Simulation summary

Within DFT-PBEsol, an atomically thin sheet of Mo2 S7 Se1 W2 (in-plane strain: +0.5%, biaxial) (remark: doubtful) is found to have a conduction band minimum below the vacuum level of 4.08 eV.

An atomically thin sheet of In1 S1 (in-plane strain: -0.5%, biaxial) was studied in DFT-PBE, where its conduction band minimum below the vacuum level equals 3.75 eV.